Simulation summary

- CaY2Cu2Al7 [C2/m, #12], neutral aluminum-site vacancy (7-fold site), 36-atom simulation cell, with respect to the elemental phases: MACE-MPA-0 (machine-learned potential) E_f 1.54 eV
- ordered In0.5Ga0.5Sb [Pm, #6], neutral indium-site vacancy (site 3 of 3), 24-atom simulation cell, with respect to the elemental phases: r2SCAN+SOC (remark: doubtful) E_f 2.31 eV